Simulation summary

crystal & space group & case & theory & result & experiment \\
\hline
orthorhombic YPdSbO5 & Pbam, #55 & non-spin-polarized & DFT (r2SCAN) & calculated smallest direct gap 1.16 eV & - \\
NaBaBO3 & C2/m & - & hybrid DFT (HSE06) & calculated smallest direct gap 5.53 eV & - \\
ZrIBr & R3m & - & hybrid DFT (HSE06) & calculated smallest direct gap 1.78 eV; bandgap calculated with spin–orbit coupling (SOC) 0.99 eV & - \\
triclinic BaAlO2(O2) & P1, #1 & - & DFT (r2SCAN) & calculated smallest direct gap 0.65 eV & - \\
triclinic CrC3O6 & P-1, #2 & - & r2SCAN+U+rVV10 & calculated smallest direct gap 0.08 eV & - \\
monoclinic AuBO3 & P21/c, #14 & non-spin-polarized & DFT (r2SCAN) & calculated smallest direct gap 1.36 eV & - \\
tetragonal Sr2TaWO6 & I4/m, #87 & - & hybrid DFT (HSE06) & calculated smallest direct gap 1.23 eV & - \\
rock-salt CoO & Fm-3m & - & hybrid DFT (HSE06) & calculated smallest direct gap 4.24 eV; crystallographic density Dx 6.48 g/cm³ & density 6.44 g/cm³ (single crystal, 298 K) \\
Cd7Fe23O40 & P1 & - & r2SCAN+U & calculated smallest direct gap 0.77 eV & - \\
rhombohedral Li10ZnSn4Te5Se9 & R3, #146 & - & HSEsol & calculated smallest direct gap 1.04 eV; crystallographic density Dx 4.19 g/cm³; decomposition energy ΔEd (compound minus competing phases) 130 meV atom⁻¹ & - \\
tetragonal KIrO4 & I41/amd, #141 & - & hybrid DFT (HSE06) & calculated smallest direct gap 2.12 eV; crystallographic density Dx 4.25 g/cm³; decomposition energy ΔEd (compound minus competing phases) 167 meV atom⁻¹ & - \\
monoclinic In2F3 & C2/m, #12 & - & hybrid DFT (HSE06) & calculated smallest direct gap 2.63 eV & - \\